r2SCAN+rVV10 gives the reaction Si-H* + ZrI4 → Si-ZrI3* + HI (ligand exchange on a hydrogen-ended surface) on 2×1-reconstructed Si(100) surface with each dimer atom capped by a single hydrogen atom (slab area 1.18 nm² per cell) (remark: so low a frequency is only rough) a lower bound on the imaginary frequency of the transition state of 79 cm⁻¹.
r2SCAN+rVV10 predicts that the reaction SiH3* → SiH2* + H* (further dissociation; following SiH3(NiPr2) → SiH3* + NiPr2*; the grafted Si is bonded to one N of the surface) on bare β-Si3N4(0001) (1.50 nm² cell) (remark: so low a frequency is only rough) has a lower bound on the imaginary frequency of the transition state of 146 cm⁻¹.